BiMgCrO5 (P21/c) | r2SCAN+rVV10 | net moment 0.1 μB per atom
Zr2RhAu3 (P4mm, no. 99) | DFT-r2SCAN | density 13.37 g/cm³ | energy above competing phases -15 meV/atom | cohesive energy 5.23 eV/atom | states at Fermi level 0.52 per eV per atom
In8GaSi7O28 (Cm, no. 8) | B3LYP | calculated band gap 2.0 eV
Zn2Mn2Nb2O9 (P-3c1) | a search for hops corrected in HSE06 (with a learned potential, which alone relaxed some or all structures) | migration barrier for interstitial H along the easiest path, by HSE06 0.573 eV
Heusler Co2MnSn, hydrogen at an interstitial site (H_{i}) | DFT-r2SCAN | binding energy of one added H atom -0.37 eV | volume that one added H atom takes up 3.9 Å³ | change of the cell's net moment with one H atom added 0.35 μB | net moment lost on adding one H atom -0.35 μB
Ca4MgO5 (I4, no. 79) | DFT-r2SCAN | shear modulus 82 GPa | Young's modulus 199 GPa
LiMgAg3 (P21/m), (10-3) surface | DFT-r2SCAN | surface energy 0.9 J/m²
KHgBr3 (C2/c, no. 15) | r2SCAN+rVV10 | volume 34 Å³ per atom
GeSe2 (Fdd2), Bi on Ge's site | the study of a defect (r2SCAN+rVV10, against HSE06's band edges, with one trapped carrier's self-interaction removed) | defect's formation energy in mid-gap, under the growth that favours it 0.91 eV
TlV3O8 (P21/m) | DFT-HSE06 | calculated least direct gap 3.35 eV | density 4.60 g/cm³ | energy above competing phases 4 meV/atom
AgAsS (Pnma, no. 62) | DFT-r2SCAN | energy of the cheapest swap of two unlike atoms 2.09 eV
CaSc2Te4 (P2/m) | the study of doping limits (r2SCAN+rVV10, against HSE06's band edges) | n-type doping limit below the conduction-band bottom -0.13 eV | p-type doping limit above the valence-band top -0.06 eV
Ag2HgSnS4 (Pmn21, no. 31) | G0W0 with spin-orbit coupling | calculated band gap 0.9 eV [experiment: band gap = 1.32 eV (wurtzite-stannite)]
Zn2ScSbO6 (R3) | DFT-r2SCAN | net moment 0.0 μB per atom
InAl4Sb5 (Imm2) | HSEsol | volume 30 Å³ per atom
CaHI (P4/nmm, no. 129) | the study of doping limits (r2SCAN+rVV10, against HSE06's band edges) | n-type doping limit below the conduction-band bottom -0.36 eV | p-type doping limit above the valence-band top 1.82 eV